Calculations on [Ag(CH2N5)2]⁻ dissolved in water (linear, singlet, ligand bound by 2 ring N; ligand, in any protonation state: 5-aminotetrazolate) with ωB97M-V/SMD//B3LYP-D4 with no outer waters yield an intrinsic atomic orbital charge on Ag of 0.63 e, a mean intrinsic atomic orbital charge per 5-aminotetrazolate ligand of -0.81 e and an intrinsic atomic orbital charge on the most positive H of 0.336 e.